Simulation summary

a-Al2O3 with a surface OH coverage of 7.2 per nm², reaction MoCl5 → MoCl4* + Cl* at a full inhibitor layer of 1-octanethiol (bound by OctSH + OH* → C8H17S* + H2O; 4.5 per nm²), supercell area of 1.11 nm² / r2SCAN+rVV10 (remark: not checked against measurements; from a constrained structure, not a true saddle; one patch of a glass that a learned potential made; the slab has a lower form) / transition-state energy (relative to the separated reactants) 2.31 eV / activation barrier (from the adsorbed state) 2.83 eV / shift of the transition-state energy by the inhibitor (inhibited less uninhibited surface, each at its best site) 4.07 eV
Ta(NH2)Cl4* → Ta(NH2)Cl3* + Cl* on the N-terminated ε-TaN(10-11) surface / harmonic transition-state theory on rev-vdW-DF2 (remark: this method missed its lab check on barriers) / log10 of the backward rate constant in s⁻¹ (300 °C, per site at unit coverages) -0.2
SrPdSi (P213), r2SCAN structure / HSE / mean Fermi velocity 6.29 ×10⁵ m/s
SiOH(ads) on Si-terminated MoSi2(112), tetragonal phase / rev-vdW-DF2 (remark: the surface itself rearranges) / net Bader charge on the adsorbate 0.00 e / work function change on adsorption (one adsorbate per 1.24 nm²) 0.06 eV / highest harmonic wavenumber of the adsorbate 3639 cm-1
the gas-phase reaction Zn(CH2tBu)Cl → ZnCl + CH2tBu / CCSD(T)//PBE0-D3(BJ) (remark: the same calculation in ωB97M-V missed its lab check) / bond dissociation enthalpy at 298 K 323.2 kJ/mol
Ru (0001), bare, (benzene)(1,3-cyclohexadiene)ruthenium adsorbed on a full inhibitor layer of aniline (bound by aniline → C6H6N* + ½ H2; 1.9 per nm²), less one molecule per cell,, supercell area of 1.57 nm² / rev-vdW-DF2//r2SCAN+rVV10 (remark: not checked against measurements) / molecular adsorption energy (negative if bound) -2.40 eV
reaction cyclo[CCHCHCHCHCH]* → CHCHCHCHCHC* on Al-terminated γ-TiAl(110) / optB88-vdW//rev-vdW-DF2 (remark: the same calculation in rev-vdW-DF2 missed its lab check) / activation barrier from the adsorbed reactant 0.74 eV
B_Ta in a-Ta36Si14N50, averaged over the different sites / r²SCAN (remark: not checked against measurements; a learned potential made the glass; only 1 site gave a value) / substitution energy (against bulk B and bulk Ta) 1.44 eV